Formula & Space group & Case & Theory & Remark & Result \\
\hline
Al5As2Sb3 & R3m & neutral Al vacancy (site 5 of 5), 40-atom cell, from the pure elements & SevenNet-0 (machine-learned potential) & - & E$_{f}$ 1.3 eV \\
Ga5Al3As6Sb2 & Pm & Sn substituting for Sb (next to 1 Al and 3 Ga), 1 in 4 & HSE06 & doubtful & substitutional energy 1.2 eV \\
Ru$_{2}$Co & P$\bar{3}$m1 & (0001)-oriented surface, thickness t = 6.3 Å & PBEsol & - & electronic density of states near the Fermi level (within about 0.2 eV) 1.216 states/eV per atom; spin polarization ratio near the Fermi energy -13.86 %; maximum spin magnetic moment on a single atom 0.778 μB \\
La2RuNi3As4 & C222 & Ga substituting for As (site 2 of 3), 1 in 12 & BEEF-vdW & - & electronic density of states near the Fermi level (within about 0.4 eV) 0.609 states/eV per atom \\
monoclinic Sc$_{2}$O$_{3}$ & - & palladium-for-scandium substitution (site 3 of 3), substituted fraction x = 1/12 & r2SCAN & - & total spin moment per cell 1 μB; maximum spin magnetic moment on a single atom 0.573 μB \\
Al3As2Sb & P1 & Ge substituting for Al (site 4 of 6), 1 in 12 & TPSS & doubtful: it includes the strain energy of another functional's geometry & substitutional energy 1.3 eV \\
La$_{2}$Pd$_{6}$Al & P$\bar{3}$m1 & (10$\bar{1}$0)-oriented surface, thickness t = 9.9 Å & HSE06 & - & work function 3.1 eV \\
Sc2CuGa3 & P3m1 & (11-20) surface, 10.5 Å film & r2SCAN & - & electronic density of states near the Fermi level (within about 0.2 eV) 0.504 states/eV per atom \\
MgHgZn$_{2}$Te$_{4}$ & P3m1 & (11$\bar{2}$0)-oriented surface, thickness t = 11.0 Å & HSE06 & - & electron affinity χ 3.5 eV \\
Y3RuGa3Ge2 & P-62m & (10-10) surface, 6.0 Å film & PBEsol & - & electronic density of states near the Fermi level (within about 0.2 eV) 0.674 states/eV per atom \\
Te2As2S & - & Sb substituting for Te (site 1 of 2) in a sheet, 1 in 12 & PBEsol & - & substitutional energy 0.5 eV \\
Ba$_{2}$In & Pnma & (0 1 0)-oriented surface, thickness t = 5.8 Å & r2SCAN & - & work function 2.2 eV \\
1T-NbSe$_{2}$ & - & zinc-for-niobium substitution, substituted fraction x = 1/9 & r2SCAN+rVV10 & - & electronic density of states near the Fermi level (within about 0.4 eV) 0.451 states/eV per atom \\
InGa5P3As3 & P3m1 & Pb substituting for In, 1 in 4 & PBEsol & - & substitutional energy 1.3 eV \\
La3Pt4Ge2Si2 & Immm & neutral Pt vacancy (4-fold site), 33-atom cell, from the pure elements & PET-OMat-S (machine-learned potential) & - & E$_{f}$ 2.0 eV \\
velikite (Cu$_{2}$HgSnS$_{4}$) & - & molybdenum-for-mercury substitution, substituted fraction x = 1/4 & r2SCAN & - & lattice parameter a 5.614 Å; lattice constant c 10.78 Å; ⟨d$_{NN}$⟩ (dopant site, 4-fold coordination) 2.291 Å; ΔV/V (per-atom volumes) -0.496 % \\
Cs$_{2}$PdH$_{2}$ & Pnnm & gold-for-palladium substitution, substituted fraction x = 1/6 & SevenNet-0+D3(BJ) (machine-learned potential) & - & substitutional energy -0.1 eV \\
VMo$_{3}$ & Immm & (0 1 0)-oriented surface, thickness t = 8.7 Å & r2SCAN & doubtful & electronic density of states near the Fermi level (within about 0.2 eV) 0.737 states/eV per atom \\
Ag$_{2}$Cu & P$\bar{3}$m1 & lithium-for-silver substitution (site 1 of 3), substituted fraction x = 1/24 & r2SCAN & - & electronic density of states near the Fermi level (within about 0.4 eV) 0.271 states/eV per atom \\
PtTa$_{2}$S$_{2}$Se$_{4}$ & - & phosphorus-for-selenium substitution (3-fold site) in a sheet, with 25% phosphorus & LDA & - & electronic density of states near the Fermi level (within about 0.4 eV) 0.395 states/eV per atom \\
Au$_{6}$Cu & P4/mmm & - & AM05 & - & electronic density of states near the Fermi level (within about 0.4 eV) 0.266 states/eV per atom \\
Mg$_{2}$ZrO$_{4}$ & Fd$\bar{3}$m & neutral antisite magnesium on the zirconium sublattice, supercell of 28 atoms & r2SCAN0 & - & calculated largest energy gap near the Fermi level 4.454 eV; calculated HOMO-LUMO gap 1.766 eV; total spin moment per cell 2 μB; maximum spin magnetic moment on a single atom 0.465 μB \\
rock-salt PbSe & - & zirconium-for-lead substitution, substituted fraction x = 1/16 & r2SCAN & doubtful: the moment doesn't fit the electron count, so bands are partly filled on this k-mesh & total spin moment per cell 1 μB; maximum spin magnetic moment on a single atom 0.169 μB \\
WCr$_{8}$ & I4/mmm & - & TASK & - & electronic density of states near the Fermi level (within about 0.2 eV) 0.549 states/eV per atom \\
CdAlSbTe & R3m & silver-for-cadmium substitution, substituted fraction x = 1/7 & MACE-MPA-0+D3(BJ) (machine-learned potential) & - & substitutional energy 0.6 eV \\
MgTiGa2 & P4/mmm & Al substituting for Mg, 1 in 8 & r2SCAN & - & lattice parameter a 4.062 Å; lattice constant c 3.893 Å; ⟨d$_{NN}$⟩ (dopant site, 12-fold coordination) 2.806 Å; ΔV/V (per-atom volumes) -0.734 % \\
HfPd$_{2}$Cu & - & (100)-oriented film, approximately 8 Å in thickness, {110}-oriented in the parent tetragonal frame, nickel in place of the outermost copper & HSE06 & - & work function 4.2 eV \\
Cd$_{2}$ZnSeSTe & Cm & - & MACE-MPA-0 (machine-learned potential) & - & Voigt–Reuss–Hill shear modulus 14.66 GPa; VRH Young's modulus 39.32 GPa; highest zone-center phonon frequency of the computed cell 261.9 cm-1; formation energy referenced to the P3m1 phases of Cd$_{2}$ZnS$_{2}$Te and Cd$_{2}$ZnSe$_{2}$Te 0.005 meV atom⁻¹; Voigt-Reuss-Hill Poisson ratio ν$_{VRH}$ 0.341; polycrystalline longitudinal sound velocity 3.456 km/s \\
Zr$_{2}$Ir$_{2}$NiCuAl$_{2}$ & P$\bar{4}$m2 & neutral antisite nickel on the aluminum sublattice, 32-atom cell, μ$_{i}$ = μ$_{i}$(pure element) & HSE06 & doubtful: it includes the strain energy of another functional's geometry & E$_{f}$ 2.1 eV \\
Mg2TaN3 & - & (100) film, about 10 Å thick ({11-20} on the underlying hexagonal axes) & HISS & - & electron affinity χ 1.5 eV \\
KHgS & C2/m & (001) surface, 21.3 Å film & PET-OMAD-S (machine-learned potential) & - & surface energy γ 0.2 J m⁻² \\
Rb$_{4}$K$_{2}$Fe$_{2}$O$_{5}$ & Cm & strontium-for-potassium substitution, substituted fraction x = 1/4 & r2SCAN & doubtful: the moment doesn't fit the electron count, so bands are partly filled on this k-mesh & calculated largest energy gap near the Fermi level 1.821 eV; calculated HOMO-LUMO gap 0.000 eV \\